First-principles data

With PBEsol, we obtain for Mo₂Nb₄Ta₃ (P3̄m1) (with the lattice vectors of Nb₄W₃Mo₂) (remark: doubtful) a density of states within about 0.2 eV of the Fermi level of 0.950 states/eV per atom.